Mg3CuZn2CdSi2 (space group Amm2) / BEEF-vdW / D(E) averaged from about 0.2 eV below to about 0.2 eV above EF: 0.302 states/eV per atom
W6PtAl (space group P4/mmm) / DFT-PBEsol / D(E) averaged from about 0.2 eV below to about 0.2 eV above EF: 0.539 states/eV per atom
Cr8Al (space group I4/mmm), -0.5% uniaxial strain along [001] / BEEF-vdW / D(E) averaged from about 0.2 eV below to about 0.2 eV above EF: 0.727 states/eV per atom
FePd4Ni4 (space group I4/mmm), (110) in-plane biaxial strain of -3% / DFT-PBEsol / D(E) averaged from about 0.2 eV below to about 0.2 eV above EF: 1.044 states/eV per atom / spin polarisation in the vicinity of the Fermi level: -65.33 % / highest spin magnetic moment among all atomic sites: 3.047 μ_B / energy relative to the unstrained structure: 19.36 meV per atom / average in-plane stress (σxx + σyy)/2 (tensile > 0): -8.686 GPa
SrAu3Sn (space group P4/nmm) / GAM / D(E) averaged from about 0.2 eV below to about 0.2 eV above EF: 0.443 states/eV per atom
Ca5Pb4Al (space group P4/mmm) / r²SCAN+rVV10 / D(E) averaged from about 0.2 eV below to about 0.2 eV above EF: 0.359 states/eV per atom
NiAs-type PtBi / HISS+SOC / D(E) averaged from about 0.2 eV below to about 0.2 eV above EF: 0.408 states/eV per atom / average electron speed at the Fermi level: 9.399 10⁵ m/s
CaWMnP2 (space group I-4m2), +2% axial strain in the [100] direction / MVS / D(E) averaged from about 0.2 eV below to about 0.2 eV above EF: 0.456 states/eV per atom / spin polarisation in the vicinity of the Fermi level: -16.00 % / highest spin magnetic moment among all atomic sites: 3.147 μ_B
CuZnO2 (space group I41/amd) / DFT (LDA) / D(E) averaged from about 0.2 eV below to about 0.2 eV above EF: 0.685 states/eV per atom / highest spin magnetic moment among all atomic sites: 0.000 μ_B
CeSn (space group I41/amd) / BLYP / D(E) averaged from about 0.2 eV below to about 0.2 eV above EF: 2.795 states/eV per atom / average electron speed at the Fermi level: 1.317 10⁵ m/s / spin polarisation in the vicinity of the Fermi level: 56.81 % / highest spin magnetic moment among all atomic sites: 0.576 μ_B
HfNb2Si2C5 (space group R3m), -4.5% equibiaxial strain in (0001), other strain components zero / DFT-r2SCAN / D(E) averaged from about 0.2 eV below to about 0.2 eV above EF: 0.372 states/eV per atom / energy relative to the unstrained structure: 81.85 meV per atom / average in-plane stress (σxx + σyy)/2 (tensile > 0): -24.44 GPa
Mo2Ga2C (space group P63/mmc), +1.6% uniaxial strain along [0001] / DFT (LDA) / D(E) averaged from about 0.2 eV below to about 0.2 eV above EF: 0.409 states/eV per atom